First-principles data

CrMgMn₃O₈ (space group #8) was studied in r²SCAN+U (remark: without LO-TO splitting), where its maximum zone-center phonon frequency (no LO-TO splitting) equals 672 cm⁻¹.

Within r²SCAN+rVV10, RbAuS (space group Cmcm) (remark: without LO-TO splitting) is found to have a maximum zone-center phonon frequency (no LO-TO splitting) of 329 cm⁻¹.